Calculated properties

Formula & Space group & System & Method & Remark & Formation energy [eV] \\
\hline
Cs₂SnHg₂Te₄ & P-1, #2 & neutral missing cesium atom (VCs), 36-atom supercell, referenced to the pure elements & DFT (LDA) & doubtful: it includes the strain energy of another functional's geometry & 2.71 \\